Computed values

Q: What does WC give for rhombohedral perovskite BiAlO3?
A: The enthalpy of formation is -2.3 eV per atom.

Q: What does PET-OMat-S (machine-learned potential) give for WMo5N6 (No. 12)?
A: The enthalpy of formation is -0.5 eV per atom.

Task: estimate the PW91 result for Co2PtSi6 (No. 71).
Answer: enthalpy of formation -0.4 eV per atom

Task: estimate the MS2 result for SnSSe (No. 5) (C2 atomic arrangement) (remark: doubtful: it includes the strain energy of another functional's geometry).
Answer: enthalpy of formation -0.4 eV per atom

Q: What does PBE+D3(BJ) give for Hg2AsBr (No. 160)?
A: The enthalpy of formation is -0.1 eV per atom.

Task: estimate the PBE result for GeSi3O8 (P321) (remark: doubtful: it includes the strain energy of another functional's geometry).
Answer: enthalpy of formation -2.3 eV per atom

Q: What does PBEsol give for ordered Sc0.75In0.25N (No. 12)?
A: The enthalpy of formation is -1.5 eV per atom.

Task: estimate the PBE result for GdCo2GeSi (No. 107).
Answer: enthalpy of formation -0.7 eV per atom

Task: estimate the PBEsol result for Hf3Zr4C2N5 (No. 107).
Answer: enthalpy of formation -1.7 eV per atom

Task: estimate the r²SCAN result for SrCaPb2O6 (P4/mmm) (remark: doubtful: it includes the strain energy of another functional's geometry).
Answer: enthalpy of formation -1.8 eV per atom

Q: What does SevenNet-l3i5 (machine-learned potential) give for KBe2BO3H2 (No. 155)?
A: The enthalpy of formation is -1.8 eV per atom.

Q: What does r²SCAN+D4 give for Ga7As3Sb4 (Cm) (remark: doubtful: it includes the strain energy of another functional's geometry)?
A: The enthalpy of formation is -0.3 eV per atom.

Q: What does AM05 give for Cd3Hg2Te5 (R3m)?
A: The enthalpy of formation is -0.3 eV per atom.

Q: What does PBE give for ordered CdS0.2Te0.8 (No. 139)?
A: The enthalpy of formation is -0.3 eV per atom.

Q: What does PET-OMat-S (machine-learned potential) give for Al2GaN3 (No. 139)?
A: The enthalpy of formation is -0.8 eV per atom.

Task: estimate the rev-vdW-DF2 result for ordered Sn0.75Si0.75Ge0.5C (No. 156).
Answer: enthalpy of formation 0.5 eV per atom

Q: What does rev-vdW-DF2 give for PbGe3Te4 (No. 6)?
A: The enthalpy of formation is -0.1 eV per atom.

Q: What does PBEsol give for Sc4O4TeSe (No. 65)?
A: The enthalpy of formation is -2.9 eV per atom.

Q: What does vdW-DF-cx give for LiTaS3 (No. 161)?
A: The enthalpy of formation is -1.2 eV per atom.

Q: What does LDA give for Pb3Ti2SnO9 (No. 6) (remark: doubtful: it includes the strain energy of another functional's geometry)?
A: The enthalpy of formation is -2.3 eV per atom.

Q: What does PBE give for Ti2Ru3RhAl2 (P4/mmm)?
A: The enthalpy of formation is -0.8 eV per atom.

Q: What does PBEsol give for ordered ScIn0.5Ga0.5O3 (No. 146)?
A: The enthalpy of formation is -2.7 eV per atom.

Q: What does PBE give for SbAgSn2Bi2 (No. 187)?
A: The enthalpy of formation is 0.1 eV per atom.

Task: estimate the PBEsol result for a sheet of AgF2.
Answer: enthalpy of formation -1.0 eV per atom